Calculated properties

sinoite (Si2N2O), interstitial vanadium diffusion, path: the lowest for long-range travel along one line, charge +2; PBEsol (remark: a rival form or path lies close; the supercell may bias an open shell's anisotropy; not checked against measurements); slope of migration energy vs. tensile biaxial strain in the (001) plane: -109 meV/%; strain coefficient of the migration energy under uniaxial tension along [100]: 10 meV/%
gaseous AsH2(NHMe), name: (methylamino)arsine; binary-encounter-Bethe (BEB) theory on Hartree-Fock orbitals with an ωB97M-V threshold (remark: this method missed its lab check); σ_max (total electron-impact ionization): 9.95 Å²
TiSi2 (Fddd), Mo randomly substituted for Ti, 9% of Ti sites, equivalent to 2.9 per 100 total lattice sites; PBEsol; Fermi-level DOS per atom: 0.30 states/(eV atom)
near-interface Se vacancy with one extra F atom in the a-Al2O3/1L WSe2 stack, d = 1.6 Å from interface 1 into ML WSe2; HSE06+D3(BJ) (remark: one site in one model; includes a wider rearrangement of the stack; not checked against measurements); binding energy (positive if bound) relative to interstitial F 0.1 Å into the amorphous Al2O3 (Fermi level at the VBM of monolayer WSe2): 1.45 eV; binding energy (positive if bound) relative to interstitial F 0.1 Å into the amorphous Al2O3 (Fermi level at mid-gap of monolayer WSe2): 0.88 eV
gaseous PtCl2(PMe3), name: dichloro(trimethylphosphine)platinum; ωB97M-V without VV10//ωB97X-D3(BJ) (remark: not checked against measurements); mean electronic polarisability at zero frequency: 18.9 Å³
amorphous InGaZnO_x (In/Ga/Zn molar ratio 2/3/1), Zn atom (bonded to 4 O; 3.46 Å from the defect) at an O vacancy (charge 0; the missing O was bonded to 1 In and 2 Ga; nearest metals In at 1.3 Å, Ga at 1.8 Å, Ga at 2.4 Å, In at 3.3 Å and Zn at 3.5 Å); r2SCAN (remark: such values missed their lab check; a learned potential made the glass); ⁶⁷Zn quadrupole coupling constant (C_Q): -19.6 MHz; EFG asymmetry parameter η: 0.30
SiMe3Cl adsorbed on chlorinated α-Al2O3(0001), with 5.1 terminal Cl and 5.1 bridging OH per nm², coverage 0.73 per nm², intact; RPBE-D3//r2SCAN+rVV10 (remark: not checked against measurements); binding energy to the surface (negative if bound): -0.27 eV
tausonite (SrTiO3), substitutional Co on the Ti site (CoTi); r2SCAN with HSE06 band edges (remark: less sure for a partly filled d or f shell; a charge may not be stable; the host's gap is unsure; this method missed its lab check); triple donor level (3+/2+) above Ev: 0.41 eV; triple donor level (3+/2+) below Ec: 2.92 eV; double donor level (2+/1+) above Ev: 0.65 eV; double donor level (2+/1+) below Ec: 2.68 eV
zinc-blende CdTe (F-43m), substitutional Pb on the Cd site (PbCd), overall spin moment 0 μB when the defect charge is +2, 1 μB when it is +1; r2SCAN (remark: one charge would lose its carrier to a band; from an extrapolated curve; such barriers missed their lab check, and real ones can be far lower); classical barrier for electron capture at charge state +2 (configuration-coordinate diagram): 1.03 eV
the 180° domain wall on (010) in polar orthorhombic (Pca21) ZrO2, with the tetragonal pattern kept and the polar layers in register, strained across the polar axis by 0% along a and -3% along b; LDA on r2SCAN+rVV10 geometries (remark: not checked against measurements; no true barrier, as the top lies below an end in this method; may be far too low, as this method favours a form midway through the step); barrier for rigid one-step wall motion, O staying in its cation tetrahedron: -0.6 mJ/m²
wurtzite GaN, substitutional Mn on the Ga site next to substitutional S on the N site (MnGa–SN), overall spin moment 3 μB when the defect charge is +2, 4 μB when it is +1; HSE06 (remark: the pair isn't bound at some charges; such values missed their lab check); PL band width W(0 K) for electron capture by the +2 state: 0.41 eV
acidic W–O hydrolysis (cluster: WO2(OH)-OWO2OH, model for: WO3, etchant: aq. H3O⁺), 4 extra explicit H2O, [etchant] = 1 M, hydrolysis pathway; r2SCAN-D4/SMD//B3LYP-D4 (remark: this method missed its lab check; the vibrations don't confirm a saddle; includes the metal's uptake of water; the metal may hold too few waters; forms with a further bridge, which can be much lower, were left out); free energy change from the separate reactants to the W-O bond-breaking transition state at 25 °C: 9.4 kJ/mol